DFT results

Formula; Case; Theory; Remark; Vertical level above valence band of amorphous HfO2 (charge +1 to 0) [eV]; Relaxation energy after the vertical transition (charge +1 to 0) [eV]; Mass-weighted displacement ΔQ between the charge states (+1/0) [amu^½ Å]
substitutional silicon (Si_Hf) near the interface in an amorphous HfO2-on-SiO2 stack, both layers amorphous; d = 0.3 Å from interface 2 into a-HfO2, local coordination 7 × O; HSE06; "one site in one model; a metastable level; the glass itself may hold the carrier; not converged with the cell's size; this method missed its lab check; includes rebonding"; 2.72; 2.16; 12.2